Computed values

MN12-SX predicts that MgGeF6 in P-31c (on the lattice of MgTiF6) has a strong optical absorption onset E_onset at 10 μm⁻¹ of 9.018 eV, a reflectance R at λ = 589 nm of 2.374 %, a real part of the complex refractive index at 589 nm of 1.364, a k at 589 nm of 0.000, a real part of the complex refractive index at 193 nm of 1.426 and a k at 193 nm of 0.000.
PBEsol predicts that BaSF6 in #5 has a strong optical absorption onset E_onset at 10 μm⁻¹ of 4.384 eV, a reflectance R at λ = 589 nm of 6.739 %, a real part of the complex refractive index at 589 nm of 1.701, a k at 589 nm of 0.000, a real part of the complex refractive index at 193 nm of 1.536 and a k at 193 nm of 0.683.
r2SCAN predicts that Ga2AlB2N5 in #44 (applied [010]–[001] shear of +3.6%) has a strong optical absorption onset E_onset at 10 μm⁻¹ of 4.913 eV, a reflectance R at λ = 589 nm of 15.08 %, a real part of the complex refractive index at 589 nm of 2.269, a k at 589 nm of 0.000, a real part of the complex refractive index at 193 nm of 2.791 and a k at 193 nm of 0.490.
HSE06 predicts that Ac2HfN2Se2 in #139 (cell parameters taken from Ac2HfN2S2) has a strong optical absorption onset E_onset at 10 μm⁻¹ of 3.444 eV, a reflectance R at λ = 589 nm of 24.83 %, a real part of the complex refractive index at 589 nm of 2.985, a k at 589 nm of 0.046, a real part of the complex refractive index at 193 nm of 2.994 and a k at 193 nm of 1.775.
PBEsol predicts that MgAg2GeSe4 in #5 has a strong optical absorption onset E_onset at 10 μm⁻¹ of 1.498 eV, a reflectance R at λ = 589 nm of 23.86 %, a real part of the complex refractive index at 589 nm of 2.463, a k at 589 nm of 0.974, a real part of the complex refractive index at 193 nm of 1.864 and a k at 193 nm of 2.046.
SOGGA11-X predicts that InPbGaF6 in #149 has a strong optical absorption onset E_onset at 10 μm⁻¹ of 5.764 eV, a reflectance R at λ = 589 nm of 5.497 %, a real part of the complex refractive index at 589 nm of 1.613, a k at 589 nm of 0.000, a real part of the complex refractive index at 193 nm of 2.082 and a k at 193 nm of 0.492.
r2SCAN predicts that AgHg2InS4 in #8 has a strong optical absorption onset E_onset at 10 μm⁻¹ of 2.264 eV, a reflectance R at λ = 589 nm of 23.12 %, a real part of the complex refractive index at 589 nm of 2.786, a k at 589 nm of 0.401, a real part of the complex refractive index at 193 nm of 2.190 and a k at 193 nm of 1.418.
rev-vdW-DF2 gives CO2 (carbon dioxide) in #136 (at 2 GPa) a strong optical absorption onset E_onset at 10 μm⁻¹ of 7.509 eV, a reflectance R at λ = 589 nm of 6.251 %, a real part of the complex refractive index at 589 nm of 1.667, a k at 589 nm of 0.000, a real part of the complex refractive index at 193 nm of 2.063 and a k at 193 nm of 0.000. As measured, CO2 (cubic) at ambient pressure has a refractive index of 1.4 (at 589 nm, solid CO2).
PBEsol gives akimotoite (MgSiO3) in R-3 (-3% biaxial strain in the (11-20) plane) a strong optical absorption onset E_onset at 10 μm⁻¹ of 7.352 eV, a reflectance R at λ = 589 nm of 8.151 %, a real part of the complex refractive index at 589 nm of 1.799, a k at 589 nm of 0.000, a real part of the complex refractive index at 193 nm of 2.075 and a k at 193 nm of 0.013. In the lab, unstrained MgSiO3 (clinoenstatite) shows a refractive index of 1.66 (at 589 nm, single listed index).
r2SCAN+D4 predicts that Al2SeSCl2 in #6 (+2.4% strain applied along the [010] axis) has a strong optical absorption onset E_onset at 10 μm⁻¹ of 4.904 eV, a reflectance R at λ = 589 nm of 12.05 %, a real part of the complex refractive index at 589 nm of 2.064, a k at 589 nm of 0.000, a real part of the complex refractive index at 193 nm of 2.560 and a k at 193 nm of 1.618.
HSE06 gives B20 RuGe in P213 (+0.75% uniaxial strain along [001]) (remark: doubtful) a strong optical absorption onset E_onset at 10 μm⁻¹ of 0.655 eV, a reflectance R at λ = 589 nm of 50.09 %, a real part of the complex refractive index at 589 nm of 4.813, a k at 589 nm of 2.188, a real part of the complex refractive index at 193 nm of 2.709 and a k at 193 nm of 2.695.
DD-r2SCANH predicts that BaPb2Te3 in #164 has a strong optical absorption onset E_onset at 10 μm⁻¹ of 2.374 eV, a reflectance R at λ = 589 nm of 39.04 %, a real part of the complex refractive index at 589 nm of 4.330, a k at 589 nm of 0.075, a real part of the complex refractive index at 193 nm of 0.910 and a k at 193 nm of 1.215.
r2SCAN predicts that Cu2ZnSiTe4 in Aem2 has a strong optical absorption onset E_onset at 10 μm⁻¹ of 1.534 eV, a reflectance R at λ = 589 nm of 32.33 %, a real part of the complex refractive index at 589 nm of 3.411, a k at 589 nm of 0.840, a real part of the complex refractive index at 193 nm of 1.713 and a k at 193 nm of 2.175.
r2SCAN gives RbCuSe in #194 a strong optical absorption onset E_onset at 10 μm⁻¹ of 2.738 eV, a reflectance R at λ = 589 nm of 18.45 %, a real part of the complex refractive index at 589 nm of 2.459, a k at 589 nm of 0.311, a real part of the complex refractive index at 193 nm of 2.142 and a k at 193 nm of 1.223.
rev-vdW-DF2 predicts that Sc2MgGeO5 in #156 has a strong optical absorption onset E_onset at 10 μm⁻¹ of 2.745 eV, a reflectance R at λ = 589 nm of 19.42 %, a real part of the complex refractive index at 589 nm of 2.576, a k at 589 nm of 0.000, a real part of the complex refractive index at 193 nm of 2.158 and a k at 193 nm of 1.779.
mTASK predicts that In3Al2AsSb4 in #44 has a strong optical absorption onset E_onset at 10 μm⁻¹ of 2.108 eV, a reflectance R at λ = 589 nm of 32.02 %, a real part of the complex refractive index at 589 nm of 3.541, a k at 589 nm of 0.465, a real part of the complex refractive index at 193 nm of 1.397 and a k at 193 nm of 2.518.
DSH gives CaHF (calcium hydride fluoride) in #129 a strong optical absorption onset E_onset at 10 μm⁻¹ of 6.878 eV, a reflectance R at λ = 589 nm of 5.065 %, a real part of the complex refractive index at 589 nm of 1.581, a k at 589 nm of 0.000, a real part of the complex refractive index at 193 nm of 1.921 and a k at 193 nm of 0.030.
BEEF-vdW gives YMoN3 in #40 a strong optical absorption onset E_onset at 10 μm⁻¹ of 1.951 eV, a reflectance R at λ = 589 nm of 32.58 %, a real part of the complex refractive index at 589 nm of 3.512, a k at 589 nm of 0.692, a real part of the complex refractive index at 193 nm of 2.045 and a k at 193 nm of 1.888.
GW (G₀W₀@PBE) predicts that Sc4Si3GeO14 in #166 has a strong optical absorption onset E_onset at 10 μm⁻¹ of 6.971 eV, a reflectance R at λ = 589 nm of 9.910 %, a real part of the complex refractive index at 589 nm of 1.919, a k at 589 nm of 0.000, a real part of the complex refractive index at 193 nm of 2.346 and a k at 193 nm of 0.045.
rev-vdW-DF2 predicts that N in P63/mmc (at 0.5 GPa) has a strong optical absorption onset E_onset at 10 μm⁻¹ of 7.440 eV, a reflectance R at λ = 589 nm of 3.416 %, a real part of the complex refractive index at 589 nm of 1.453, a k at 589 nm of 0.000, a real part of the complex refractive index at 193 nm of 1.653 and a k at 193 nm of 0.000. When N2 (solid) at ambient pressure is measured, the refractive index is 1.22 (at 488 nm, 60 K).
r2SCAN+D3(BJ) predicts that InAlCl6 in #5 (+0.5% strain applied along the [100] axis) has a strong optical absorption onset E_onset at 10 μm⁻¹ of 4.763 eV, a reflectance R at λ = 589 nm of 9.370 %, a real part of the complex refractive index at 589 nm of 1.882, a k at 589 nm of 0.000, a real part of the complex refractive index at 193 nm of 2.091 and a k at 193 nm of 0.288.
TPSSh predicts that Sc2MnTeO8 in #65 (moments aligned ferromagnetically) has a strong optical absorption onset E_onset at 10 μm⁻¹ of 3.334 eV, a reflectance R at λ = 589 nm of 16.05 %, a real part of the complex refractive index at 589 nm of 2.337, a k at 589 nm of 0.002, a real part of the complex refractive index at 193 nm of 2.068 and a k at 193 nm of 0.846.
HSE06 gives Ag2InGaO4 in #149 a strong optical absorption onset E_onset at 10 μm⁻¹ of 4.235 eV, a reflectance R at λ = 589 nm of 14.70 %, a real part of the complex refractive index at 589 nm of 2.243, a k at 589 nm of 0.002, a real part of the complex refractive index at 193 nm of 1.584 and a k at 193 nm of 1.378.
r2SCAN gives Ga4AlP5 in #119 (at 4.5 GPa) a strong optical absorption onset E_onset at 10 μm⁻¹ of 3.360 eV, a reflectance R at λ = 589 nm of 28.25 %, a real part of the complex refractive index at 589 nm of 3.269, a k at 589 nm of 0.005 and a k at 193 nm of 3.149.
DD-r2SCANH gives ZnSc2SnO6 in #146 (cell parameters taken from ZnIn2SnO6) a strong optical absorption onset E_onset at 10 μm⁻¹ of 6.158 eV, a reflectance R at λ = 589 nm of 10.17 %, a real part of the complex refractive index at 589 nm of 1.936, a k at 589 nm of 0.000, a real part of the complex refractive index at 193 nm of 2.486 and a k at 193 nm of 0.217.
DSH predicts that Na2TeF6 in #163 has a strong optical absorption onset E_onset at 10 μm⁻¹ of 7.931 eV, a reflectance R at λ = 589 nm of 3.435 %, a real part of the complex refractive index at 589 nm of 1.455, a k at 589 nm of 0.000, a real part of the complex refractive index at 193 nm of 1.618 and a k at 193 nm of 0.000.
HSE06+D3 predicts that Xe (xenon) in #194 has a strong optical absorption onset E_onset at 10 μm⁻¹ of 8.008 eV, a reflectance R at λ = 589 nm of 3.352 %, a real part of the complex refractive index at 589 nm of 1.448, a k at 589 nm of 0.000, a real part of the complex refractive index at 193 nm of 1.617 and a k at 193 nm of 0.000. Experiment gives Xe (solid, Fm-3m) a refractive index of 1.49 (at 488 nm, 60 K).
PBEsol predicts that Ga4AlP2As3 in #44 (-1.2% biaxial strain parallel to (010)) has a strong optical absorption onset E_onset at 10 μm⁻¹ of 2.186 eV, a reflectance R at λ = 589 nm of 37.81 %, a real part of the complex refractive index at 589 nm of 4.156, a real part of the complex refractive index at 193 nm of 1.118 and a k at 193 nm of 2.692.
evGW0@r2SCAN predicts that CsAgCdSe2 in #119 (cell parameters taken from CsAgCdTe2) has a strong optical absorption onset E_onset at 10 μm⁻¹ of 2.980 eV, a reflectance R at λ = 589 nm of 18.01 %, a real part of the complex refractive index at 589 nm of 2.446, a k at 589 nm of 0.243, a real part of the complex refractive index at 193 nm of 2.264 and a k at 193 nm of 1.359.
HSE06 gives GaAl4P4As in #160 (applied [0001]–[11-20] shear of +1.2%) a strong optical absorption onset E_onset at 10 μm⁻¹ of 3.896 eV, a reflectance R at λ = 589 nm of 24.35 %, a real part of the complex refractive index at 589 nm of 2.949, a k at 589 nm of 0.000, a real part of the complex refractive index at 193 nm of 2.410 and a k at 193 nm of 3.019.
HSE06 gives 6H-SiC in P63mc (+0.75% shear strain between [1-100] and [11-20]) a strong optical absorption onset E_onset at 10 μm⁻¹ of 5.688 eV, a reflectance R at λ = 589 nm of 18.48 %, a real part of the complex refractive index at 589 nm of 2.508, a k at 589 nm of 0.000, a real part of the complex refractive index at 193 nm of 3.633 and a k at 193 nm of 0.491. Experiment gives unstrained SiC (α, 6H, P63mc) a refractive index of 2.67.
RS-DDH predicts that orthorhombic silicon disulfide (remark: doubtful: the result may owe much to the strain of another method's geometry) has a strong optical absorption onset E_onset at 10 μm⁻¹ of 6.096 eV, a reflectance R at λ = 589 nm of 11.53 %, a real part of the complex refractive index at 589 nm of 2.029, a real part of the complex refractive index at 193 nm of 2.663 and a k at 193 nm of 0.293.